Simulation summary

Compound & Space group & System & Functional & Remark & Result \\
\hline
layer of adsorbed OH on Si-terminated ZrSi2(021) (lattice parameters c < a < b) & - & A = 0.92 nm² & r2SCAN+rVV10//rev-vdW-DF2 & not checked against measurements; the surface itself rearranges; lies above a mixture of thinner and denser layers in rev-vdW-DF2 & ΔE_f per adsorbate at 10.9 nm^-2 vs. H2O(g) and H2(g), mean -1.26 eV \\
a-SiO2 surface, OH coverage 4.1 nm⁻² & - & reaction O-H* + SiH2(NHtBu)2 → O-SiH2(NHtBu)* + tBuNH2 (first ligand exchange), surface supercell of 1.45 nm² & rev-vdW-DF2//r2SCAN+rVV10 & not checked against measurements; one patch of a glass that a learned potential made & E_ads before reaction (negative = bound) -1.16 eV; reaction energy after desorption of the gaseous product, relative to the separated reactants -0.85 eV; energy of the separated products relative to the separated reactants, at the best site found -1.32 eV; reaction energy from separated reactants to adsorbed products, before desorption -1.33 eV; product desorption energy 0.48 eV \\
cubic NiAl & Pm-3m & Mg_Al at the (112) APB, one half-crystal displaced by 1/2[11-1] relative to the other & RPBE on r2SCAN geometries & not checked against measurements & segregation energy at the site closest to the fault plane (negative = bound) -0.137 eV \\
gaseous Si(SiH3)F & - & name: fluoro(silyl)silicon & PBE0-D3(BJ)//ωB97X-D3(BJ) & not checked against measurements & vertical electron affinity (VEA) 1.26 eV; EA (adiabatic) 1.44 eV; anion vertical detachment energy 1.59 eV \\